At the PBEsol (partly with r2SCAN force constants) + T-matrix and Boltzmann transport level, interstitial Ni in bixbyite In2O3 (space group Ia-3) (charge +2, 2 unpaired electrons, no free-carrier scattering, 1e20 defects/cm³) (remark: the same calculation in r2SCAN missed its lab check on dopants that give free carriers; the defect's scattering is probably a little low; leaves out scattering by the defect's spin or reorientation) shows a lattice thermal conductivity at 200 K of 16.3 W/(m K), a lattice thermal conductivity at 400 K of 7.97 W/(m K) and a lattice thermal conductivity at 600 K of 5.53 W/(m K).